Computed values

We ran DFT-r2SCAN on tetragonal GeTe2 (germanium ditelluride) (P4_12_12) and found that its density is 5.163 g/cm³, its mean distance to the nearest neighbour is 2.591 Å, its lattice constant a is 6.690 Å, its lattice constant c is 9.424 Å and its mean distance from the Te site to its 2 nearest neighbours is 2.612 Å.
When monoclinic Al4N2PAs (Pm) is calculated with DFT-r2SCAN, the density is 3.249 g/cm³, the mean distance to the nearest neighbour is 2.033 Å, the lattice constant a is 5.823 Å, the lattice constant b is 3.496 Å, the lattice constant c is 6.071 Å and the β of the conventional cell is 90.01 °.
We ran r2SCAN+D3(BJ) on rhombohedral TaSe2H (R3m) and found that its density is 8.367 g/cm³, its mean distance to the nearest neighbour is 2.304 Å, its lattice constant a is 3.420 Å, its lattice constant c is 19.98 Å and its mean distance from the Se site to its 6 nearest neighbours is 2.635 Å.
When rhombohedral barium strontium silicide Ba3SrSi8 (R32) is calculated with DFT-r2SCAN, the density is 4.021 g/cm³, the mean distance to the nearest neighbour is 2.736 Å, the lattice constant a is 9.439 Å, the lattice constant c is 11.63 Å, the mean distance from Ba to its 8 nearest neighbours is 3.387 Å and the mean distance from Sr to its 8 nearest neighbours is 3.334 Å.
We ran DFT-PBEsol on CuGeAs2 (I-42d) and found that its density is 5.643 g/cm³, its mean distance to the nearest neighbour is 2.361 Å, its lattice constant a is 5.554 Å, its lattice constant c is 10.91 Å and its mean distance from the Cu site to its 4 nearest neighbours is 2.330 Å.
We ran DFT-r2SCAN on triclinic Hg4AsP7 (P1) and found that its density is 6.425 g/cm³, its mean distance to the nearest neighbour is 2.300 Å, its lattice constant a is 5.194 Å, its lattice constant b is 5.496 Å, its lattice constant c is 9.905 Å and its mean distance from P to its 2 nearest neighbours is 2.213 Å.
When TlIn4Br5 (Immm) is calculated with DFT-PBEsol, the density is 5.128 g/cm³, the mean distance to the nearest neighbour is 3.246 Å, the lattice constant a is 4.603 Å, the lattice constant b is 6.508 Å, the lattice constant c is 22.99 Å and the mean distance from Br to its 6 nearest neighbours is 3.253 Å.
We ran r2SCAN+D3(BJ) on Hf2TiSe6 (C2/m) and found that its density is 6.707 g/cm³, its mean distance to the nearest neighbour is 2.607 Å, its lattice constant a is 13.87 Å, its lattice constant b is 3.690 Å, its lattice constant c is 8.869 Å and its β of the conventional cell is 106.6 °.
We ran DFT-r2SCAN on orthorhombic hafnium aluminum silicide HfAlSi (Fdd2) and found that its density is 7.519 g/cm³, its mean distance to the nearest neighbour is 2.721 Å, its lattice constant a is 5.163 Å, its lattice constant b is 9.204 Å, its lattice constant c is 8.683 Å and its mean distance from the Hf site to its 10 nearest neighbours is 2.862 Å.
We ran DFT-PBEsol on hexagonal ZrPtSn intermetallic (P-62m) and found that its density is 11.50 g/cm³, its mean distance to the nearest neighbour is 2.723 Å, its lattice constant a is 7.109 Å, its lattice constant c is 4.010 Å and its mean distance from the Sn site to its 4 nearest neighbours is 2.699 Å.
When cubic cesium rubidium scandium fluoride Cs2RbScF6 (Fm-3m) is calculated with DFT-r2SCAN, the density is 4.117 g/cm³, the mean distance to the nearest neighbour is 2.345 Å, the lattice constant a is 9.372 Å and the mean distance from the Sc site to its 6 nearest neighbours is 2.018 Å.
When rhombohedral cadmium mercury zinc sulfide Cd2HgZnS4 (R3m) is calculated with DFT-r2SCAN, the density is 5.349 g/cm³, the mean distance to the nearest neighbour is 2.466 Å, the lattice constant a is 4.064 Å, the lattice constant c is 40.30 Å and the mean distance from the S site to its 4 nearest neighbours is 2.502 Å.
When hexagonal rubidium beryllium antimonide RbBeSb (P-6m2) is calculated with DFT-r2SCAN, the density is 4.001 g/cm³, the mean distance to the nearest neighbour is 2.893 Å, the lattice constant a is 4.241 Å, the lattice constant c is 5.762 Å and the mean distance from the Rb site to its 12 nearest neighbours is 3.781 Å.
When cubic Ag6SbAsO8 (P23) is calculated with DFT-r2SCAN, the density is 6.738 g/cm³, the mean distance to the nearest neighbour is 2.005 Å, the lattice constant a is 6.210 Å, the mean distance from As to its 4 nearest neighbours is 1.706 Å and the mean distance from Sb to its 4 nearest neighbours is 1.892 Å.
When monoclinic In2AgNaS2Te2 (C2) is calculated with DFT-r2SCAN, the density is 4.721 g/cm³, the mean distance to the nearest neighbour is 2.612 Å, the lattice constant a is 8.817 Å, the lattice constant b is 11.65 Å, the lattice constant c is 6.189 Å and the β of the conventional cell is 131.2 °.
When trigonal Ge3Sn (P-3m1) is calculated with DFT-r2SCAN, the density is 5.412 g/cm³, the mean distance to the nearest neighbour is 2.502 Å, the lattice constant a is 4.171 Å, the lattice constant c is 13.71 Å and the mean distance from the Sn site to its 4 nearest neighbours is 2.654 Å.